First-principles data

compound & case & method & remark & ¹⁷⁷Hf isotropic hyperfine parameter a_iso [MHz] & ¹⁷⁷Hf anisotropic hyperfine parameter b (A∥ = a + 2b) [MHz] \\
\hline
baddeleyite-type hafnium(IV) oxide & Rh interstitial (Rh_{i}), charge 0, spin 1/2, about C1 symmetry, nucleus: Hf with 7 O at 2.13 to 2.26 Å and 1 Rh at 2.46 Å, 2.46 Å from the atom with the most spin & HSE & hardly checked against measurements for such a metal; this charge is never the stable one; the isotropic part lacks core polarization & -16.5 & -1.10 \\